Calculated properties

transition-state theory with Eckart tunneling on ωB97M-V//ωB97X-D3(BJ) gives the gas-phase abstraction Cu(acac)2 + H → Cu(CH3C(O)CHC(CH2)O)(acac) + H2 (acac: acetylacetonate) (remark: not checked against measurements) a base-10 logarithm of the limiting high-pressure rate constant k∞ in cm³ molecule⁻¹ s⁻¹ at 100 °C of -14.4, a base-10 logarithm of the limiting high-pressure rate constant k∞ in cm³ molecule⁻¹ s⁻¹ at 200 °C of -13.6, a base-10 logarithm of the limiting high-pressure rate constant k∞ in cm³ molecule⁻¹ s⁻¹ at 300 °C of -13.0 and a base-10 logarithm of the limiting high-pressure rate constant k∞ in cm³ molecule⁻¹ s⁻¹ at 400 °C of -12.5.
transition-state theory with Eckart tunneling on PBE0-D3(BJ)//ωB97X-D3(BJ) gives the gas-phase formation of SiBr3OCH3 and HBr from SiBr4 and CH3OH by protonolysis (remark: the same calculation in ωB97M-V missed its lab check on rates) a base-10 logarithm of the limiting high-pressure rate constant k∞ in cm³ molecule⁻¹ s⁻¹ at 100 °C of -22.3, a base-10 logarithm of the limiting high-pressure rate constant k∞ in cm³ molecule⁻¹ s⁻¹ at 200 °C of -20.6, a base-10 logarithm of the limiting high-pressure rate constant k∞ in cm³ molecule⁻¹ s⁻¹ at 300 °C of -19.4 and a base-10 logarithm of the limiting high-pressure rate constant k∞ in cm³ molecule⁻¹ s⁻¹ at 400 °C of -18.6.